Simulation summary

Task: estimate the rev-vdW-DF2 result for an ordered monolayer of the phosphonic acid C6H7O3P (R-PO(OH)2 → RPO3H* + ½ H2, R = phenyl) on clean θ-TaN(0001) slab terminated in Ta (remark: not checked against measurements; the uncoated surface has a lower, rebuilt form; a small difference, which magnifies errors; at one density or more, not every molecule is bonded to the surface; at one density or more, a ring has leant over, and binds through its carbons; at one density or more, a proton has passed between the heads, so the equation gives their average form; at one density or more, a packing that reacted further is lower, so the layer may not last).
Answer: reaction energy per added molecule (on going from 3.36 to 3.84 per nm², negative if favourable) -7.4 eV

Task: estimate the r2SCAN+rVV10 result for initially clean HfN(100) after adsorption of 14.7 F atoms per nm² (0.81 nm^2 surface supercell) (remark: a rebuilt layer, which a real surface needn't reach; r2SCAN+rVV10's magnetism here may be an artefact).
Answer: mean Bader charge before the modification (surface Hf bonded to 1 F of the added atoms) 2.04 e, mean Bader charge after the modification (surface Hf bonded to 1 F of the added atoms) 2.47 e, mean length of the intact back bonds to N before the modification (surface Hf bonded to 1 F of the added atoms) 2.238 Å and mean length of the intact back bonds to N after the modification (surface Hf bonded to 1 F of the added atoms) 2.248 Å

Task: estimate the r2SCAN meta-GGA result for a Ga atom (bonded to 5 O at 1.92 to 2.04 Å) in amorphous In-Ga-Zn oxide (In:Ga:Zn = 1:2:1) (defect-free, quenched sample 8) (remark: such values missed their lab check; a learned potential made the glass).
Answer: quadrupole coupling C_Q of ⁷¹Ga 20.3 MHz and field-gradient asymmetry η 0.15

Q: What does GGA-PBEsol give for the band of the Si-H stretch of SiH bonded to two Si and Sn (one mode per cell) at the reacting site before the step H* + H* → H2(g) (at neighbouring atoms of two dimers in one row (Si-H and Sn-H)) on H-passivated Si(001)-2×1 (supercell cross-section 2.4 nm²)?
A: The harmonic wavenumber is 2099 cm-1.